Compound; Space group; Method; Directional harmonic mean hole mass ⟨1/m_h*⟩⁻¹ [m₀]
AcCdAsO; P4/nmm; PBEsol; 0.234